Computed values

[EAM (force field)] AgW intermetallic in Pm-3m: mixing energy relative to W and Ag in the Im-3m structure = 801.2 meV/atom